DFT results

| compound | symmetry | system | theory | calculated band gap [eV] |
|---|---|---|---|---|
| GaNb3N | #63 | biaxial ε∥ = -0.8%, (001) plane | DFT-PBEsol | 0.00 |